DFT results

| Crystal | Symmetry | System | Functional | Result |
|---|---|---|---|---|
| Cs2KGaF6 | Fm-3m | - | PET-OMat-S (machine-learned potential) | Hill shear modulus 16.39 GPa; Young's modulus (Voigt–Reuss–Hill average) 41.96 GPa; elastic stiffness coefficient c11 58.62 GPa; elastic stiffness coefficient c12 18.43 GPa; elastic stiffness coefficient c44 14.29 GPa; ν_H 0.280 |
| tetragonal HgNi2Co | P4/mmm, no. 123 | cell parameters taken from CoNi2Zn | PET-OMat-S (machine-learned potential) | Hill shear modulus 98.92 GPa; Young's modulus (Voigt–Reuss–Hill average) 268.3 GPa; elastic stiffness coefficient c11 534.9 GPa; elastic stiffness coefficient c12 205.6 GPa; elastic stiffness coefficient c13 261.4 GPa; elastic stiffness coefficient c33 333.4 GPa |